DFT results

Zr2NiGe2 (C2/m) / r²SCAN / Zr 4d electron count per atom (filled states) 3.1 / mean energy of the filled zirconium 4d states measured from the Fermi level -2.29 eV / Ni 3d electron count per atom (filled states) 8.9 / mean energy of the filled nickel 3d states measured from the Fermi level -2.38 eV / Ge 4s electron count per atom (filled states) 1.3 / mean energy of the filled germanium 4s states measured from the Fermi level -9.46 eV
MoBr₂Cl (Pmmn) / r²SCAN+U+rVV10 / mean Bader basin volume V_Bader of Mo 14.6 Å^3 / mean Bader basin volume V_Bader of Br 34.5 Å^3 / mean Bader basin volume V_Bader of Cl 30.0 Å^3
Sr₄Ca₄Mn₇TiO₂₄ (Cm) / HSE / calculated bandgap energy 2.07 eV
BiIn₄SnS₈ (R3m) / r²SCAN+rVV10 / optical reflectivity R at 450 nm 30 % / optical reflectivity R at 550 nm 25 % / optical reflectivity R at 633 nm 29 % / optical reflectivity R at 650 nm 28 %
Sr3Au8In3 (C2/m) / r²SCAN / average Bader charge of Sr 1.47 e / average Bader charge of Au -0.76 e / average Bader charge of In 0.55 e
V9Se8 (P1) / r²SCAN / C11 109 GPa / C12 18.4 GPa / C13 29.1 GPa / C22 147 GPa / C23 27.8 GPa / C33 125 GPa
Sc₆FeTe₂ (P-62m) / r²SCAN / magnitude of the Fe spin magnetic moment with spin-orbit coupling 2.38 Bohr magnetons / net μ_spin (SOC) 2.04 μB per formula unit
Cs₃Cm(PO₄)₂ (P-3m1) / r²SCAN / effective mass of holes in the a–b plane 7.8 m_0 / effective hole mass along the crystallographic c axis 26 m_0
ThNi2 (P6/mmm) / r²SCAN / resistivity–mean free path product along the worst axis 9.44 ×10⁻¹⁶ Ω m²
Y₂Rh₂Ir₃B₄ (Fmmm) / r²SCAN / ħω_p 3.06 eV / square root of the mean-square Fermi velocity 4.20 ×10⁵ m/s / ρ·λ 23.9 ×10⁻¹⁶ Ω m² / minimum plasma energy ħω_p 2.60 eV / ħω_p (max) 3.79 eV / resistivity–mean free path product along the best axis 16.7 ×10⁻¹⁶ Ω m²
K₂Np₂TiS₆ (C2/m) / r²SCAN+rVV10 / formation energy per atom -1.80 eV atom⁻¹
LaCuSb (P-6m2) / r²SCAN / Fermi-level DOS including spin-orbit effects 0.73 per eV per atom
strontium zirconium oxide (SrZrO₃) (P4/mbm) / r²SCAN / electron band mass 0.56 m_0
CsTlMgBr4 (P21/m) / r²SCAN+rVV10 / electron effective mass mn* (density of states) 1.5 m_0 / effective density of states for electrons at T = 300 K 4.6e+19 cm^-3 / energy separation between the two lowest conduction bands 0.14 eV / hole eff. mass 1.4 m_0 / density of states effective mass of holes 1.8 m_0 / hole effective density of states (Nv) at 300 K 6e+19 cm^-3
BaMgZn2Ge2 (P-3m1) / r²SCAN / σ_abs/V for a small spherical nanoparticle in water at λ = 400–700 nm 9.0 μm²/μm³ / σ_abs/V for a small spherical nanoparticle in water at λ = 700–1350 nm 3.9 μm²/μm³
CuV₂Te₂O₁₀ (P-1) / r²SCAN+U / minimum vanadium–oxygen bond distance d_min 1.63 Å / minimum tellurium–oxygen bond distance d_min 1.91 Å / minimum copper–oxygen bond distance d_min 1.93 Å